First-principles data

When AlAu3Ga in Pmmn is calculated with r2SCAN, the Au 5d PDOS at EF (states/eV/Au atom) is 0.072, the Ga 4s PDOS at EF (states/eV/Ga atom) is 0.091, the Ga 4p PDOS at EF (states/eV/Ga atom) is 0.34 and the Al 3p PDOS at EF (states/eV/Al atom) is 0.26. We ran r2SCAN on NiP3 in Im-3 and found that its Ni 3d PDOS at EF (states/eV/Ni atom) is 0.72 and its P 3p PDOS at EF (states/eV/P atom) is 0.29. We ran r2SCAN on AlBa2Ga4Zn3 in P-4m2 and found that its Ba 5d PDOS at EF (states/eV/Ba atom) is 0.44, its Zn 3d PDOS at EF (states/eV/Zn atom) is 0.013, its Ga 4s PDOS at EF (states/eV/Ga atom) is 0.033, its Ga 4p PDOS at EF (states/eV/Ga atom) is 0.44 and its Al 3p PDOS at EF (states/eV/Al atom) is 0.17. We ran r2SCAN on Yb2Ni12P7 in P-6 and found that its Yb 5d PDOS at EF (states/eV/Yb atom) is 0.54, its Yb 4f PDOS at EF (states/eV/Yb atom) is 0.88, its Ni 3d PDOS at EF (states/eV/Ni atom) is 0.76 and its P 3p PDOS at EF (states/eV/P atom) is 0.43. We ran r2SCAN+rVV10 on Mg2GeBi in R3m and found that its Ge 4s PDOS at EF (states/eV/Ge atom) is 0.018, its Ge 4p PDOS at EF (states/eV/Ge atom) is 0.36, its Bi 6s PDOS at EF (states/eV/Bi atom) is 0.010 and its Bi 6p PDOS at EF (states/eV/Bi atom) is 0.54. We ran r2SCAN on Y2CrPt4Ge3 in P-4m2 and found that its Y 4d PDOS at EF (states/eV/Y atom) is 0.83, its Cr 3d PDOS at EF (states/eV/Cr atom) is 0.69, its Pt 5d PDOS at EF (states/eV/Pt atom) is 0.39, its Ge 4s PDOS at EF (states/eV/Ge atom) is 0.039 and its Ge 4p PDOS at EF (states/eV/Ge atom) is 0.39. We ran r2SCAN on IrLaMg in P-62m and found that its La 5d PDOS at EF (states/eV/La atom) is 0.77, its La 4f PDOS at EF (states/eV/La atom) is 0.070 and its Ir 5d PDOS at EF (states/eV/Ir atom) is 0.26. When CoGa12Y4 in Im-3m is calculated with r2SCAN, the Y 4d PDOS at EF (states/eV/Y atom) is 0.32, the Co 3d PDOS at EF (states/eV/Co atom) is 0.60, the Ga 4s PDOS at EF (states/eV/Ga atom) is 0.045 and the Ga 4p PDOS at EF (states/eV/Ga atom) is 0.17. When CoInSn4 in C2/c is calculated with r2SCAN, the Co 3d PDOS at EF (states/eV/Co atom) is 0.67, the In 5s PDOS at EF (states/eV/In atom) is 0.12, the In 5p PDOS at EF (states/eV/In atom) is 0.22, the Sn 5s PDOS at EF (states/eV/Sn atom) is 0.079 and the Sn 5p PDOS at EF (states/eV/Sn atom) is 0.28. When Au2Ga2Sc5 in Cmce is calculated with r2SCAN, the Sc 3d PDOS at EF (states/eV/Sc atom) is 0.74, the Au 5d PDOS at EF (states/eV/Au atom) is 0.061, the Ga 4s PDOS at EF (states/eV/Ga atom) is 0.010 and the Ga 4p PDOS at EF (states/eV/Ga atom) is 0.18. We ran r2SCAN on Y3Ru2Ge2 in Pbcm and found that its Y 4d PDOS at EF (states/eV/Y atom) is 0.38, its Ru 4d PDOS at EF (states/eV/Ru atom) is 0.41, its Ge 4s PDOS at EF (states/eV/Ge atom) is 0.015 and its Ge 4p PDOS at EF (states/eV/Ge atom) is 0.23. We ran r2SCAN+rVV10 on MgTi8S16 in P-3m1 and found that its Ti 3d PDOS at EF (states/eV/Ti atom) is 1.06 and its S 3p PDOS at EF (states/eV/S atom) is 0.11. We ran r2SCAN on AuMg23Y6 in Fm-3m and found that its Y 4d PDOS at EF (states/eV/Y atom) is 1.98 and its Au 5d PDOS at EF (states/eV/Au atom) is 0.085. When Al10LuOs2 in Cmcm is calculated with r2SCAN, the Lu 5d PDOS at EF (states/eV/Lu atom) is 0.45, the Lu 4f PDOS at EF (states/eV/Lu atom) is 0.002, the Os 5d PDOS at EF (states/eV/Os atom) is 0.27 and the Al 3p PDOS at EF (states/eV/Al atom) is 0.17. When Nb4TaV in P-3m1 is calculated with r2SCAN, the Ta 5d PDOS at EF (states/eV/Ta atom) is 0.71, the Nb 4d PDOS at EF (states/eV/Nb atom) is 0.89 and the V 3d PDOS at EF (states/eV/V atom) is 0.94. We ran r2SCAN on PaRhIn5 in P4/mmm and found that its Pa 6d PDOS at EF (states/eV/Pa atom) is 0.37, its Pa 5f PDOS at EF (states/eV/Pa atom) is 2.16, its Rh 4d PDOS at EF (states/eV/Rh atom) is 0.27, its In 5s PDOS at EF (states/eV/In atom) is 0.040 and its In 5p PDOS at EF (states/eV/In atom) is 0.21. When Ti4PtBi2 in I4/mcm is calculated with r2SCAN, the Ti 3d PDOS at EF (states/eV/Ti atom) is 0.79, the Pt 5d PDOS at EF (states/eV/Pt atom) is 0.23, the Bi 6s PDOS at EF (states/eV/Bi atom) is 0.006 and the Bi 6p PDOS at EF (states/eV/Bi atom) is 0.088. We ran r2SCAN on Sr2NiRh3Sb4 in P-4m2 and found that its Sr 4d PDOS at EF (states/eV/Sr atom) is 0.39, its Ni 3d PDOS at EF (states/eV/Ni atom) is 0.78, its Rh 4d PDOS at EF (states/eV/Rh atom) is 0.61, its Sb 5s PDOS at EF (states/eV/Sb atom) is 0.047 and its Sb 5p PDOS at EF (states/eV/Sb atom) is 0.40. We ran r2SCAN on Pd2PtZn5 in I4/mmm and found that its Pd 4d PDOS at EF (states/eV/Pd atom) is 0.20, its Pt 5d PDOS at EF (states/eV/Pt atom) is 0.20 and its Zn 3d PDOS at EF (states/eV/Zn atom) is 0.007. When CoGa4Ru3 in P4/mmm is calculated with r2SCAN, the Co 3d PDOS at EF (states/eV/Co atom) is 0.68, the Ru 4d PDOS at EF (states/eV/Ru atom) is 1.54, the Ga 4s PDOS at EF (states/eV/Ga atom) is 0.008 and the Ga 4p PDOS at EF (states/eV/Ga atom) is 0.12. When N8SiTi7 in Fm-3m is calculated with r2SCAN, the Ti 3d PDOS at EF (states/eV/Ti atom) is 0.92, the Si 3p PDOS at EF (states/eV/Si atom) is 0.016 and the N 2p PDOS at EF (states/eV/N atom) is 0.095. When BaGe2Mg in Pnma is calculated with r2SCAN, the Ba 5d PDOS at EF (states/eV/Ba atom) is 0.18, the Ge 4s PDOS at EF (states/eV/Ge atom) is 0.044 and the Ge 4p PDOS at EF (states/eV/Ge atom) is 0.17. When Ag4BaMg8 in I4/mmm is calculated with r2SCAN, the Ba 5d PDOS at EF (states/eV/Ba atom) is 1.76 and the Ag 4d PDOS at EF (states/eV/Ag atom) is 0.044. We ran r2SCAN+rVV10 on LaAsSe in P21/m and found that its La 5d PDOS at EF (states/eV/La atom) is 0.004, its La 4f PDOS at EF (states/eV/La atom) is 0.002, its As 4s PDOS at EF (states/eV/As atom) is 0.004, its As 4p PDOS at EF (states/eV/As atom) is 0.022 and its Se 4p PDOS at EF (states/eV/Se atom) is 0.007.